Within HSE06-D3(BJ)//r2SCAN+rVV10, the reaction O-GaMe2* + O3 → O-GaMe(OOOMe)* (oxidant's insertion; following O-H* + GaMe3 → O-GaMe2* + CH4; the grafted Ga is bonded to one O and one OH of the surface) on α-cristobalite SiO2(101) with 4.9 single silanols per nm² (1.63 nm² cell) (remark: not checked against measurements) is found to have a product energy referenced to the separated reactants of -2.97 eV and an energy of reaction from isolated reactants to product, at the best site identified of -3.09 eV.
V_O–Ti_Hf in monoclinic HfO2 (P2_1/c) (3-coordinate O site, mean O–Hf bond length 2.08 Å, spin-only moments 0 μB (charge +2) and 1 μB (charge +1)) was studied in r²SCAN (remark: such values missed their lab check), where its spectral width of the emission at T = 0 K (e⁻ capture, initial q = +2) equals 0.51 eV.